Crystal	Symmetry	System	expt.	Theory	Remark	Result
trigonal Ga4TeSe3	P3m1	+1% uniaxial strain along [0001], other dimensions held	-	r²SCAN+D3(BJ)	-	hole eff. mass (directional harmonic avg.) 0.236 m_0
hexagonal hafnium monosilicide	P6_3/mmc	started as NiAs type	HfSi (Pnma): formation enthalpy = -142 kJ/mol, or -0.737 eV/atom (298 K)	PET-MAD-S 1.6 (machine-learned potential)	doubtful: it relaxed to a cell whose proportions differ from the given one's by over 8%	formation enthalpy -0.49 eV atom⁻¹